{"formula": "Rb3Ac3NpSe8", "sg": "R-3m", "xc": "r2SCAN+rVV10", "me* [m0]": 5.40}
{"formula": "PdBr₃", "sg": "C2/c", "xc": "r2SCAN+rVV10", "me* [m0]": 0.64}
{"formula": "Sr₅Ca₃Mn₇TiO₂₄", "sg": "Cm", "xc": "r2SCAN+U", "me* [m0]": 0.48}
{"formula": "MgSe₂O₅", "sg": "Pbcn", "xc": "r²SCAN", "me* [m0]": 1.30}
{"formula": "K2AgCl4", "sg": "P4/mmm", "xc": "r2SCAN+rVV10", "me* [m0]": 7.50}
{"formula": "CuHgSBr", "sg": "Pmma", "xc": "r2SCAN+rVV10", "me* [m0]": 0.32}
{"formula": "T1-phase NaNbO₃", "xc": "r²SCAN", "me* [m0]": 0.51}
{"formula": "RbPdAlF₆", "sg": "Pnma", "xc": "r²SCAN", "me* [m0]": 47.00}